* bare monoclinic HfO2(-111), surface Hf atom (bonded to H and 6 O; 0.9 Å below the adsorbate-free surface's top heavy atom) beside intact adsorbed SiH(NMe2)3, coverage 0.76 per nm²: r2SCAN+rVV10 interatomic distance between bonded Hf and H atoms 1.98 Å, min. Hf-O bond distance 2.00 Å, longest Hf-O bond distance 2.34 Å